Calculated properties

With DFT-r2SCAN, we obtain for Al₇P₂As₃Sb₂ in No. 160 a ΔEf of -0.51 eV atom⁻¹.